Relaxed structures from a DFT study of interstitial H near the interface of pseudomorphic In0.5Ga0.5As on InP(001)

They can include metastable forms and reference structures, such as a clean host or a free molecule. Learned potentials proposed many of the starting structures, and made any amorphous part.

A periodic cell (As56Ga24HIn72P40, charge +1), relaxed in r2SCAN:
193
Lattice="11.8138 0 0 0 11.8138 0 0 0 35.5036" pbc="T T T"
As 4.371 1.574 0.776
As 10.277 1.575 0.775
As 1.528 4.34 0.774
As 7.436 4.341 0.775
As 4.37 7.482 0.776
As 10.278 7.481 0.775
As 1.529 10.247 0.775
As 7.436 10.249 0.774
In 5.904 0.003 2.216
In 11.81 0.004 2.215
Ga 2.95 2.957 2.25
In 5.904 5.911 2.216
In 11.811 5.91 2.216
Ga 8.857 8.864 2.25
Ga 8.857 2.957 2.251
Ga 2.95 8.864 2.251
As 1.6 1.462 3.69
As 7.507 1.462 3.691
As 4.302 4.45 3.69
As 10.209 4.45 3.691
As 1.6 7.369 3.691
As 7.507 7.369 3.69
As 4.302 10.357 3.691
As 10.209 10.357 3.69
In 5.905 2.956 5.141
In 11.812 2.955 5.141
In 5.905 8.862 5.142
In 11.812 8.863 5.141
Ga 2.951 0.002 5.168
Ga 8.859 0.002 5.168
Ga 2.952 5.909 5.168
Ga 8.858 5.909 5.168
As 4.317 1.478 6.616
As 10.225 1.478 6.616
As 1.588 4.43 6.616
As 7.494 4.431 6.616
As 4.318 7.385 6.617
As 10.224 7.385 6.616
As 1.588 10.337 6.616
As 7.495 10.337 6.616
In 0 0 8.089
In 5.906 0.001 8.088
Ga 2.953 2.953 8.071
Ga 8.86 2.954 8.071
In -0.001 5.907 8.088
In 5.906 5.907 8.089
Ga 2.953 8.861 8.071
Ga 8.86 8.861 8.071
As 1.598 1.483 9.543
As 7.504 1.484 9.543
As 4.311 4.421 9.542
As 10.217 4.422 9.542
As 1.597 7.39 9.542
As 7.505 7.391 9.543
As 4.311 10.329 9.542
As 10.218 10.328 9.543
In 0.001 2.953 11.012
In 5.907 2.952 11.013
Ga 2.953 5.904 10.994
Ga 8.861 5.906 10.995
In 0.001 8.859 11.013
In 5.909 8.861 11.012
Ga 2.955 11.812 10.995
Ga 8.861 11.812 10.994
As 4.32 1.458 12.47
As 10.227 1.459 12.467
As 1.591 4.443 12.47
As 7.497 4.444 12.469
As 4.32 7.366 12.465
As 10.227 7.366 12.47
As 1.591 10.35 12.47
As 7.499 10.351 12.47
Ga 2.954 2.948 13.899
Ga 8.863 2.95 13.896
Ga 2.957 8.855 13.897
Ga 8.864 8.859 13.899
In 0.002 5.904 13.961
In 5.907 5.906 13.957
In 0.002 11.811 13.959
In 5.91 11.811 13.962
As 1.605 1.502 15.397
As 7.515 1.506 15.395
As 4.307 4.395 15.392
As 10.214 4.392 15.394
As 1.608 7.411 15.395
As 7.51 7.414 15.392
As 4.309 10.297 15.395
As 10.217 10.302 15.397
Ga 2.955 5.899 16.817
Ga 8.86 5.903 16.809
Ga 2.955 11.802 16.815
Ga 8.867 11.811 16.817
In 0.001 2.947 16.89
In 5.912 2.954 16.884
In 0.012 8.86 16.889
In 5.914 8.858 16.892
As 4.369 1.372 18.297
As 10.277 1.37 18.318
As 1.543 4.524 18.314
As 7.455 4.526 18.31
As 4.368 7.278 18.31
As 10.274 7.28 18.297
As 1.554 10.428 18.324
As 7.456 10.438 18.314
In 2.946 2.927 19.849
In 5.91 0.009 19.902
In 8.864 2.95 19.862
In 5.91 5.903 19.903
In 11.803 5.904 19.899
In 2.967 8.847 19.874
In 8.886 8.867 19.85
In 0.007 11.806 19.917
P 4.453 4.371 21.35
P 1.48 1.482 21.384
P 7.387 1.494 21.374
P 10.351 4.397 21.373
P 1.466 7.383 21.369
P 7.41 7.39 21.351
P 4.462 10.316 21.371
P 10.361 10.303 21.383
In 8.878 0.002 22.823
In 2.9 5.787 22.775
In 8.896 5.921 22.821
In 6.024 8.91 22.824
In 2.96 11.793 22.841
In 5.893 2.918 22.865
In 11.812 2.936 22.866
In 0.021 8.854 22.883
H 3.457 8.348 23.377
P 4.279 7.516 24.188
P 4.425 1.454 24.342
P 10.325 1.475 24.336
P 7.395 4.433 24.299
P 10.345 7.375 24.341
P 1.462 4.412 24.353
P 1.474 10.354 24.367
P 7.418 10.367 24.355
In 5.91 0.005 25.828
In 11.8 0.015 25.828
In 2.939 2.922 25.807
In 8.868 2.945 25.826
In 11.809 5.904 25.827
In 8.895 8.876 25.808
In 2.899 8.915 25.938
In 6.123 5.698 26.049
P 1.466 1.481 27.309
P 7.375 1.488 27.301
P 4.383 4.421 27.315
P 10.328 4.437 27.301
P 1.448 7.372 27.331
P 7.396 7.436 27.319
P 10.336 10.349 27.31
P 4.443 10.364 27.331
In 2.939 0.017 28.806
In 8.854 0.011 28.792
In 5.904 2.942 28.809
In 11.804 2.96 28.79
In 2.936 5.928 28.826
In 8.875 5.91 28.812
In 5.886 8.879 28.826
In 11.798 8.876 28.806
P 4.412 1.494 30.273
P 10.326 1.492 30.26
P 1.471 4.423 30.266
P 7.381 4.431 30.258
P 4.42 7.397 30.279
P 10.324 7.405 30.274
P 1.477 10.336 30.267
P 7.389 10.341 30.267
In 5.903 0.007 31.733
In 11.806 0.009 31.729
In 5.905 5.909 31.739
In 11.808 5.911 31.734
In 2.943 2.964 31.781
In 8.856 2.958 31.767
In 2.944 8.871 31.78
In 8.851 8.871 31.781
P 1.464 1.457 33.22
P 7.374 1.461 33.217
P 4.431 4.46 33.223
P 10.335 4.458 33.217
P 1.464 7.365 33.22
P 7.372 7.366 33.223
P 4.432 10.368 33.22
P 10.339 10.369 33.22
In 2.948 0.006 34.734
In 8.856 0.007 34.732
In 5.903 2.958 34.68
In 11.807 2.959 34.678
In 2.948 5.913 34.735
In 8.857 5.911 34.734
In 5.901 8.866 34.681
In 11.808 8.866 34.68

A periodic cell (As56Ga24HIn72P40, net moment 1 μB), relaxed in r2SCAN:
193
Lattice="11.8138 0 0 0 11.8138 0 0 0 35.5036" pbc="T T T"
As 4.372 1.571 0.773
As 10.279 1.57 0.774
As 1.531 4.337 0.773
As 7.437 4.337 0.773
As 4.372 7.476 0.774
As 10.279 7.478 0.773
As 1.53 10.243 0.774
As 7.438 10.243 0.773
In 5.905 0 2.21
In 11.811 0 2.211
Ga 2.952 2.954 2.246
Ga 8.858 2.953 2.246
In 5.905 5.906 2.211
In 11.812 5.907 2.21
Ga 2.951 8.86 2.246
Ga 8.859 8.861 2.246
As 1.601 1.459 3.69
As 7.507 1.459 3.69
As 4.303 4.447 3.691
As 10.209 4.447 3.69
As 1.6 7.366 3.69
As 7.508 7.366 3.69
As 4.303 10.354 3.69
As 10.209 10.354 3.69
In 5.904 2.952 5.14
In 11.811 2.953 5.139
In 5.905 8.86 5.139
In 11.811 8.859 5.14
Ga 2.951 0 5.167
Ga 8.858 -0.001 5.167
Ga 2.951 5.906 5.167
Ga 8.858 5.906 5.167
As 4.316 1.477 6.617
As 10.223 1.476 6.617
As 1.586 4.428 6.617
As 7.493 4.428 6.617
As 4.316 7.383 6.616
As 10.223 7.383 6.617
As 1.586 10.335 6.617
As 7.494 10.335 6.617
Ga 2.95 2.952 8.074
Ga 8.857 2.951 8.072
In 5.904 5.905 8.091
In 11.811 5.904 8.091
Ga 2.951 8.858 8.072
Ga 8.858 8.858 8.074
In 5.905 11.812 8.09
In 11.811 11.812 8.091
As 1.593 1.482 9.545
As 7.5 1.482 9.544
As 4.307 4.42 9.546
As 10.214 4.419 9.544
As 1.594 7.389 9.544
As 7.5 7.389 9.545
As 4.309 10.325 9.542
As 10.214 10.327 9.546
In 5.903 2.95 11.02
In 11.808 2.949 11.02
Ga 2.949 5.904 11
Ga 8.856 5.902 10.999
In 5.902 8.856 11.019
In 11.811 8.856 11.019
Ga 2.953 11.81 10.997
Ga 8.856 11.811 11
As 4.315 1.455 12.473
As 10.219 1.456 12.474
As 1.583 4.443 12.473
As 7.492 4.442 12.474
As 4.315 7.362 12.474
As 10.222 7.36 12.471
As 1.59 10.349 12.469
As 7.49 10.35 12.472
Ga 2.948 2.948 13.903
Ga 8.853 2.949 13.91
Ga 2.951 8.857 13.907
Ga 8.856 8.852 13.901
In 5.9 5.899 13.972
In 11.807 5.9 13.973
In 5.904 11.811 13.973
In 11.813 11.807 13.964
As 1.593 1.508 15.396
As 7.504 1.506 15.407
As 4.301 4.381 15.401
As 10.205 4.39 15.406
As 1.599 7.412 15.399
As 7.505 7.41 15.397
As 4.301 10.3 15.403
As 10.209 10.295 15.389
Ga 2.951 0.007 16.82
Ga 2.948 5.893 16.817
Ga 8.849 5.899 16.831
Ga 8.862 11.805 16.823
In 5.897 2.936 16.919
In 11.807 2.945 16.909
In 11.8 8.85 16.893
In 5.919 8.867 16.9
As 4.355 1.353 18.339
As 10.264 1.367 18.327
As 1.534 4.53 18.319
As 7.44 4.524 18.329
As 4.378 7.263 18.295
As 10.264 7.271 18.319
As 1.52 10.45 18.299
As 7.449 10.445 18.325
In 2.878 8.789 19.791
In 11.811 0 19.941
In 8.839 2.933 19.887
In 2.958 2.964 19.872
In 5.904 5.907 19.941
In 11.779 5.872 19.933
In 8.87 8.87 19.869
In 5.867 11.753 19.981
P 1.453 1.533 21.379
P 7.361 1.489 21.399
P 4.434 4.41 21.392
P 10.317 4.388 21.396
P 1.428 7.37 21.37
P 7.4 7.403 21.376
P 10.343 10.316 21.392
P 4.135 10.033 21.671
H 3.286 9.205 22.517
In 2.95 5.914 22.848
In 8.87 0.015 22.851
In 2.884 0.096 22.922
In 5.918 2.967 22.893
In 11.802 2.968 22.904
In 8.866 5.906 22.859
In 0.003 8.861 22.889
In 5.991 8.804 22.958
P 4.434 1.501 24.369
P 10.332 1.473 24.361
P 1.482 4.445 24.354
P 7.39 4.445 24.36
P 4.434 7.348 24.377
P 10.333 7.38 24.352
P 1.449 10.359 24.38
P 7.415 10.361 24.367
In 5.902 0 25.836
In 2.945 2.968 25.847
In 8.857 2.955 25.834
In 11.811 5.91 25.835
In 2.953 8.864 25.824
In 8.869 8.857 25.845
In 5.9 5.886 25.859
In 11.787 11.812 25.861
P 1.468 1.479 27.313
P 7.378 1.478 27.31
P 4.425 4.423 27.335
P 10.336 4.432 27.309
P 1.475 7.388 27.306
P 7.38 7.381 27.312
P 4.428 10.337 27.307
P 10.324 10.335 27.335
In 2.95 0.002 28.788
In 8.847 0.004 28.801
In 5.906 2.945 28.8
In 11.81 2.957 28.79
In 2.947 5.914 28.795
In 8.859 5.907 28.791
In 0.002 8.858 28.794
In 5.905 8.861 28.787
P 4.42 1.479 30.269
P 10.327 1.487 30.265
P 1.478 4.425 30.266
P 7.388 4.422 30.265
P 4.422 7.395 30.265
P 10.33 7.391 30.266
P 1.482 10.33 30.265
P 7.38 10.328 30.269
In 11.811 0.001 31.72
In 5.905 5.908 31.72
In 11.81 5.907 31.725
In 5.901 11.811 31.728
In 2.95 2.954 31.762
In 8.858 2.955 31.765
In 2.952 8.863 31.765
In 8.858 8.86 31.762
P 1.468 1.453 33.217
P 7.375 1.453 33.218
P 4.434 4.455 33.216
P 10.341 4.454 33.221
P 1.469 7.361 33.218
P 7.375 7.36 33.217
P 4.432 10.36 33.224
P 10.341 10.361 33.216
In 2.949 0.002 34.726
In 8.858 0 34.724
In 5.904 2.954 34.67
In 11.812 2.953 34.672
In 2.952 5.907 34.724
In 8.857 5.908 34.725
In 5.905 8.859 34.672
In 11.811 8.861 34.67

A periodic cell (As56Ga24HIn72P40, net moment 1 μB), relaxed in r2SCAN:
193
Lattice="11.8138 0 0 0 11.8138 0 0 0 35.5036" pbc="T T T"
As 4.381 1.565 0.776
As 10.286 1.568 0.779
As 1.539 4.332 0.775
As 7.446 4.331 0.782
As 4.381 7.473 0.776
As 10.289 7.472 0.775
As 1.543 10.234 0.788
As 7.446 10.239 0.775
Ga 2.959 2.949 2.246
In 0.006 5.902 2.212
In 5.912 5.903 2.213
Ga 8.867 8.857 2.246
In 0.005 11.81 2.213
In 5.913 11.809 2.212
Ga 8.866 2.95 2.251
Ga 2.963 8.853 2.253
As 1.606 1.458 3.691
As 7.512 1.457 3.692
As 4.307 4.446 3.691
As 10.215 4.447 3.693
As 1.606 7.363 3.693
As 7.513 7.365 3.691
As 4.309 10.353 3.693
As 10.214 10.353 3.691
In 0.002 2.952 5.139
In 5.908 2.952 5.139
In 0.002 8.859 5.138
In 5.91 8.858 5.14
Ga 2.955 -0.001 5.167
Ga 8.862 -0.001 5.167
Ga 2.955 5.905 5.167
Ga 8.862 5.907 5.167
As 4.318 1.479 6.616
As 10.224 1.479 6.616
As 1.587 4.431 6.616
As 7.494 4.431 6.615
As 4.317 7.386 6.616
As 10.225 7.386 6.616
As 1.588 10.338 6.615
As 7.494 10.338 6.616
In 5.905 0.001 8.088
In 11.811 0.001 8.088
Ga 2.951 2.956 8.069
Ga 8.858 2.955 8.07
In 5.905 5.908 8.088
In 11.812 5.908 8.088
Ga 2.951 8.862 8.07
Ga 8.858 8.863 8.069
As 1.592 1.49 9.538
As 7.499 1.488 9.541
As 4.305 4.426 9.54
As 10.213 4.426 9.541
As 1.592 7.395 9.541
As 7.499 7.396 9.539
As 4.306 10.333 9.541
As 10.211 10.333 9.54
Ga 2.947 0.007 10.991
Ga 8.855 0.003 10.995
In 5.9 2.956 11.012
In 11.81 2.958 11.014
Ga 2.949 5.911 10.995
Ga 8.855 5.912 10.992
In 5.902 8.864 11.014
In 11.805 8.864 11.011
As 4.309 1.467 12.467
As 10.218 1.465 12.465
As 1.582 4.453 12.468
As 7.487 4.454 12.461
As 4.311 7.373 12.466
As 10.217 7.373 12.467
As 1.576 10.365 12.458
As 7.488 10.359 12.468
Ga 2.946 2.961 13.901
Ga 8.851 2.961 13.891
Ga 2.939 8.874 13.885
Ga 8.851 8.866 13.901
In 5.897 0.006 13.963
In 11.805 0.007 13.964
In 5.9 5.911 13.961
In 11.805 5.914 13.963
As 1.591 1.519 15.394
As 7.498 1.523 15.384
As 4.297 4.406 15.394
As 10.198 4.403 15.386
As 1.591 7.438 15.382
As 7.498 7.422 15.394
As 4.283 10.312 15.383
As 10.201 10.312 15.394
Ga 2.942 0.009 16.82
Ga 8.845 0.013 16.809
Ga 2.945 5.934 16.803
Ga 8.851 5.91 16.818
In 5.901 2.961 16.895
In 11.799 2.964 16.89
In 5.877 8.863 16.878
In 11.803 8.869 16.897
As 4.353 1.386 18.309
As 10.252 1.389 18.303
As 7.437 4.542 18.315
As 1.521 4.574 18.279
As 4.353 7.289 18.318
As 10.258 7.289 18.308
As 1.533 10.447 18.315
As 7.406 10.457 18.277
In 2.947 3.014 19.817
In 8.8 8.866 19.817
In 5.892 0.006 19.919
In 11.795 0.015 19.908
In 8.848 2.964 19.872
In 5.897 5.914 19.931
In 11.806 5.922 19.921
In 2.943 8.87 19.874
P 1.447 1.583 21.297
P 10.265 10.328 21.301
P 7.36 1.508 21.37
P 4.425 4.412 21.376
P 10.333 4.424 21.371
P 1.47 7.412 21.387
P 7.367 7.42 21.376
P 4.43 10.317 21.386
In 2.964 0.121 22.723
In 8.842 0.007 22.828
In 8.853 5.917 22.839
In 11.7 8.847 22.776
In 5.898 2.957 22.882
In 11.802 2.971 22.871
In 2.951 5.903 22.858
In 5.906 8.863 22.899
P 1.146 10.687 23.991
P 4.425 1.458 24.342
P 10.281 1.516 24.317
P 1.485 4.426 24.344
P 7.398 4.429 24.329
P 4.485 7.312 24.346
P 10.339 7.371 24.345
P 7.4 10.341 24.344
H 2.04 9.815 24.82
In 11.724 0.092 25.841
In 2.962 2.946 25.826
In 8.844 2.969 25.825
In 0.015 5.895 25.83
In 5.947 5.868 25.837
In 8.867 8.853 25.828
In 5.916 11.797 25.829
In 3.139 8.669 26.023
P 1.492 1.459 27.303
P 7.394 1.463 27.303
P 4.447 4.409 27.311
P 10.351 4.417 27.305
P 7.404 7.368 27.312
P 10.357 10.322 27.303
P 1.483 7.301 27.38
P 4.512 10.327 27.379
In 0.017 2.941 28.788
In 5.921 2.932 28.791
In 2.973 5.84 28.841
In 8.884 5.894 28.792
In 0.023 8.848 28.797
In 5.974 8.843 28.839
In 2.968 11.792 28.798
In 8.874 11.799 28.788
P 4.436 1.47 30.27
P 10.344 1.473 30.259
P 1.49 4.375 30.303
P 7.403 4.41 30.26
P 4.446 7.373 30.269
P 10.348 7.382 30.27
P 1.496 10.317 30.272
P 7.438 10.323 30.302
In 0.013 5.894 31.727
In 5.925 5.891 31.729
In 0.01 11.806 31.725
In 5.923 11.803 31.727
In 2.97 2.92 31.791
In 8.873 2.943 31.76
In 2.973 8.844 31.765
In 8.896 8.847 31.79
P 1.478 1.431 33.236
P 7.39 1.448 33.221
P 4.45 4.442 33.225
P 10.351 4.444 33.221
P 1.484 7.35 33.221
P 7.392 7.348 33.225
P 4.449 10.35 33.221
P 10.368 10.356 33.237
In 0.008 2.945 34.674
In 5.921 2.945 34.678
In 2.966 5.898 34.727
In 8.87 5.895 34.731
In 0.021 8.851 34.681
In 5.918 8.85 34.673
In 2.965 11.795 34.736
In 8.871 11.809 34.729

A periodic cell (As56Ga24HIn72P40, charge -1), relaxed in r2SCAN:
193
Lattice="11.8138 0 0 0 11.8138 0 0 0 35.5036" pbc="T T T"
As 4.369 1.569 0.77
As 10.276 1.568 0.771
As 1.529 4.335 0.77
As 7.434 4.335 0.771
As 4.369 7.473 0.772
As 10.276 7.476 0.77
As 1.526 10.241 0.772
As 7.435 10.241 0.77
In 5.905 0.001 2.208
In 11.812 0.001 2.209
Ga 2.952 2.954 2.244
Ga 8.858 2.954 2.244
In 5.906 5.907 2.21
In 11.812 5.908 2.208
Ga 2.951 8.861 2.244
Ga 8.859 8.861 2.243
As 1.602 1.461 3.688
As 7.509 1.461 3.688
As 4.304 4.448 3.688
As 10.211 4.449 3.688
As 1.602 7.368 3.688
As 7.509 7.368 3.688
As 4.304 10.356 3.688
As 10.211 10.355 3.688
In 0.003 2.958 5.141
In 5.91 2.958 5.14
In 0.003 8.865 5.141
In 5.91 8.865 5.141
Ga 2.956 0.004 5.167
Ga 8.864 0.003 5.165
Ga 2.956 5.91 5.166
Ga 8.863 5.91 5.167
As 4.323 1.482 6.615
As 10.23 1.479 6.615
As 1.593 4.435 6.615
As 7.498 4.434 6.616
As 4.323 7.387 6.614
As 10.23 7.388 6.615
As 1.593 10.342 6.616
As 7.502 10.342 6.614
In 0.008 0.007 8.097
In 5.917 0.008 8.092
Ga 2.961 2.962 8.076
Ga 8.867 2.958 8.074
In 0.007 5.914 8.094
In 5.913 5.914 8.097
Ga 2.962 8.867 8.074
Ga 8.868 8.867 8.076
As 1.606 1.494 9.544
As 7.511 1.493 9.545
As 4.318 4.429 9.547
As 10.225 4.425 9.54
As 1.605 7.4 9.541
As 7.512 7.401 9.543
As 4.324 10.335 9.538
As 10.227 10.334 9.546
Ga 2.973 0.011 10.999
Ga 8.87 0.008 11.006
In 0.009 2.962 11.025
In 5.917 2.963 11.03
Ga 2.963 5.92 11.006
Ga 8.87 5.913 10.999
In 0.015 8.87 11.029
In 5.92 8.872 11.027
As 4.33 1.468 12.477
As 10.236 1.468 12.472
As 1.596 4.46 12.472
As 7.506 4.462 12.473
As 4.329 7.38 12.473
As 10.239 7.367 12.466
As 1.616 10.363 12.464
As 7.507 10.365 12.477
Ga 2.965 2.971 13.913
Ga 8.866 2.961 13.912
Ga 2.979 8.881 13.92
Ga 8.88 8.863 13.906
In 0.026 0.006 13.962
In 5.922 0.013 13.99
In 0.01 5.915 13.986
In 5.915 5.92 13.98
As 1.611 1.523 15.393
As 7.528 1.525 15.407
As 4.319 4.406 15.401
As 10.219 4.402 15.406
As 1.619 7.432 15.399
As 7.517 7.433 15.397
As 4.321 10.319 15.419
As 10.248 10.301 15.375
Ga 2.994 0.061 16.845
Ga 2.97 5.919 16.826
Ga 8.858 5.916 16.831
Ga 8.883 11.794 16.815
In 5.899 2.938 16.928
In 0.011 2.954 16.915
In 0.016 8.871 16.908
In 5.973 8.919 16.934
As 10.276 1.378 18.32
As 1.556 4.539 18.315
As 7.452 4.536 18.321
As 4.398 7.301 18.297
As 10.271 7.291 18.312
As 1.56 10.467 18.308
As 7.446 10.544 18.346
As 4.44 1.327 18.363
In 2.999 2.94 19.834
In 2.872 8.781 19.828
In 8.851 8.912 19.83
In 0.006 0.004 19.936
In 8.822 2.918 19.892
In 5.908 5.915 19.936
In 11.762 5.855 19.917
In 5.69 11.517 20.173
P 7.331 1.463 21.337
P 1.474 1.535 21.371
P 4.437 4.409 21.383
P 10.309 4.383 21.392
P 1.39 7.335 21.365
P 7.4 7.426 21.365
P 10.34 10.322 21.385
P 3.955 9.855 21.87
H 3.094 9.037 22.719
In 8.843 0.042 22.808
In 2.937 5.899 22.835
In 8.855 5.909 22.84
In 2.858 0.072 22.938
In 5.943 2.947 22.851
In 11.801 2.959 22.886
In 11.8 8.853 22.878
In 5.963 8.777 22.971
P 4.433 1.499 24.348
P 10.322 1.466 24.35
P 7.382 4.44 24.349
P 7.407 10.36 24.344
P 1.473 4.432 24.353
P 4.415 7.304 24.404
P 10.316 7.375 24.353
P 1.406 10.345 24.407
In 2.942 2.951 25.831
In 8.849 2.95 25.812
In 11.8 5.902 25.822
In 2.936 8.848 25.814
In 8.848 8.857 25.829
In 5.891 11.805 25.81
In 5.891 5.855 25.863
In 11.754 11.806 25.864
P 1.457 1.47 27.309
P 7.368 1.47 27.299
P 4.413 4.399 27.344
P 10.325 4.424 27.305
P 1.46 7.375 27.31
P 7.368 7.372 27.308
P 4.418 10.33 27.296
P 10.298 10.325 27.343
In 8.828 0 28.796
In 5.9 2.927 28.795
In 11.802 2.951 28.78
In 2.936 5.901 28.787
In 8.85 5.902 28.78
In 11.8 8.85 28.785
In 5.892 8.854 28.773
In 2.94 11.806 28.773
P 4.41 1.466 30.269
P 10.318 1.482 30.261
P 1.467 4.416 30.267
P 7.38 4.414 30.261
P 4.412 7.388 30.26
P 10.319 7.382 30.267
P 1.472 10.322 30.259
P 7.365 10.32 30.269
In 5.897 5.902 31.71
In 11.803 5.901 31.72
In 5.891 11.803 31.726
In 11.803 11.81 31.71
In 2.943 2.947 31.755
In 8.852 2.951 31.758
In 2.943 8.856 31.755
In 8.848 8.855 31.755
P 1.46 1.447 33.215
P 7.368 1.448 33.216
P 4.428 4.449 33.212
P 10.334 4.449 33.22
P 1.462 7.356 33.216
P 7.367 7.354 33.215
P 4.423 10.352 33.224
P 10.334 10.357 33.213
In 5.901 2.952 34.665
In 11.808 2.95 34.667
In 2.948 5.904 34.718
In 8.852 5.905 34.72
In 5.901 8.855 34.669
In 11.807 8.859 34.665
In 2.944 11.812 34.722
In 8.855 11.812 34.718

A periodic cell (As56Ga24HIn72P40, net moment 1 μB), relaxed in r2SCAN:
193
Lattice="11.8138 0 0 0 11.8138 0 0 0 35.5036" pbc="T T T"
As 4.37 1.57 0.769
As 10.277 1.569 0.769
As 1.529 4.336 0.769
As 7.436 4.335 0.769
As 4.37 7.476 0.769
As 10.277 7.476 0.769
As 1.529 10.242 0.769
As 7.437 10.242 0.769
In 5.903 -0.001 2.207
In 11.81 -0.001 2.207
Ga 2.95 2.953 2.243
Ga 8.857 2.953 2.242
In 5.903 5.905 2.207
In 11.81 5.906 2.207
Ga 2.95 8.859 2.242
Ga 8.857 8.86 2.243
As 1.599 1.458 3.689
As 7.505 1.458 3.689
As 4.301 4.447 3.689
As 10.207 4.447 3.689
As 1.598 7.365 3.689
As 7.505 7.365 3.689
As 4.301 10.354 3.688
As 10.208 10.354 3.689
In 5.903 2.953 5.139
In 11.81 2.953 5.139
In 5.903 8.86 5.139
In 11.81 8.859 5.139
Ga 2.95 -0.001 5.166
Ga 8.856 -0.001 5.166
Ga 2.949 5.906 5.166
Ga 8.856 5.906 5.166
As 4.314 1.477 6.618
As 10.221 1.477 6.618
As 1.584 4.428 6.618
As 7.491 4.429 6.618
As 4.314 7.384 6.618
As 10.221 7.384 6.619
As 1.584 10.335 6.618
As 7.491 10.335 6.618
In 5.903 0 8.093
In 11.81 -0.001 8.093
Ga 2.949 2.953 8.075
Ga 8.856 2.953 8.075
In 5.903 5.907 8.093
In 11.809 5.906 8.093
Ga 2.949 8.86 8.075
Ga 8.856 8.86 8.076
As 1.592 1.484 9.549
As 7.499 1.484 9.549
As 4.306 4.422 9.549
As 10.213 4.422 9.549
As 1.592 7.391 9.549
As 7.499 7.391 9.549
As 4.306 10.329 9.548
As 10.213 10.329 9.549
Ga 2.95 -0.001 11.004
Ga 8.856 0 11.005
In 5.903 2.953 11.024
In 11.809 2.953 11.024
Ga 2.949 5.906 11.005
Ga 8.856 5.907 11.005
In 5.902 8.86 11.024
In 11.809 8.86 11.024
As 4.314 1.459 12.479
As 10.22 1.46 12.48
As 1.584 4.446 12.48
As 7.491 4.447 12.48
As 4.313 7.367 12.479
As 10.22 7.367 12.479
As 1.584 10.353 12.479
As 7.49 10.354 12.479
Ga 2.949 2.952 13.912
Ga 8.856 2.954 13.915
Ga 2.947 8.859 13.914
Ga 8.854 8.86 13.913
In 5.904 0.002 13.979
In 11.811 0 13.977
In 5.903 5.908 13.978
In 11.808 5.907 13.979
As 1.598 1.51 15.409
As 7.505 1.513 15.412
As 4.3 4.396 15.406
As 10.206 4.397 15.411
As 1.595 7.417 15.412
As 7.504 7.418 15.41
As 4.3 10.303 15.406
As 10.207 10.304 15.406
Ga 8.861 0.002 16.836
Ga 2.947 5.901 16.835
Ga 8.855 5.907 16.839
Ga 2.951 11.811 16.834
In 5.903 2.96 16.914
In 11.809 2.953 16.914
In 5.9 8.862 16.912
In 11.802 8.859 16.913
As 4.356 1.379 18.325
As 10.268 1.375 18.332
As 1.538 4.53 18.332
As 7.444 4.537 18.335
As 4.362 7.274 18.323
As 10.262 7.282 18.335
As 1.533 10.442 18.323
As 7.451 10.436 18.324
In 0.001 0.004 19.943
In 5.924 0.021 19.921
In 2.945 2.948 19.892
In 8.859 2.957 19.889
In 5.905 5.916 19.947
In 11.806 5.904 19.939
In 2.927 8.838 19.866
In 8.848 8.858 19.896
P 4.425 10.318 21.338
P 1.472 1.494 21.401
P 7.379 1.504 21.396
P 4.434 4.404 21.384
P 10.336 4.409 21.395
P 1.463 7.402 21.394
P 7.355 7.425 21.409
P 10.342 10.312 21.384
In 8.871 0.003 22.849
In 2.947 5.893 22.849
In 5.906 2.963 22.892
In 11.811 2.953 22.893
In 8.849 5.914 22.852
In 5.878 8.885 22.937
In 11.801 8.857 22.892
In 2.962 11.801 22.88
H 4.46 10.316 23.788
P 1.475 4.436 24.35
P 7.392 4.436 24.35
P 10.33 7.369 24.349
P 4.423 1.493 24.353
P 10.329 1.472 24.35
P 4.418 7.339 24.356
P 1.455 10.342 24.352
P 7.423 10.347 24.357
In 11.801 0.001 25.835
In 8.857 2.95 25.832
In 2.948 2.962 25.835
In 0 5.906 25.832
In 5.909 5.891 25.838
In 2.959 8.863 25.808
In 8.874 8.853 25.838
In 5.9 11.804 25.808
P 1.472 1.476 27.303
P 7.374 1.47 27.298
P 4.429 4.427 27.315
P 10.336 4.428 27.304
P 1.478 7.387 27.298
P 7.381 7.381 27.303
P 4.43 10.335 27.296
P 10.338 10.336 27.315
In 8.852 0.001 28.783
In 5.907 2.945 28.784
In 11.811 2.952 28.782
In 2.948 5.911 28.783
In 8.858 5.905 28.784
In 0.004 8.856 28.784
In 5.903 8.86 28.778
In 2.953 11.81 28.778
P 4.421 1.48 30.257
P 10.328 1.483 30.257
P 1.48 4.422 30.256
P 7.387 4.419 30.257
P 4.423 7.392 30.257
P 10.33 7.39 30.257
P 1.483 10.329 30.257
P 7.385 10.327 30.257
In 5.904 5.905 31.713
In 11.811 5.905 31.715
In 5.903 11.811 31.715
In 11.811 11.812 31.713
In 2.95 2.952 31.754
In 8.858 2.952 31.756
In 2.952 8.86 31.756
In 8.857 8.859 31.754
P 1.467 1.452 33.211
P 7.374 1.452 33.211
P 4.433 4.452 33.211
P 10.34 4.452 33.213
P 1.468 7.359 33.211
P 7.374 7.358 33.211
P 4.433 10.359 33.215
P 10.34 10.359 33.211
In 2.95 -0.001 34.719
In 5.904 2.952 34.664
In 11.811 2.952 34.665
In 2.95 5.905 34.718
In 8.857 5.906 34.718
In 5.904 8.858 34.666
In 11.81 8.859 34.664
In 8.857 11.812 34.718
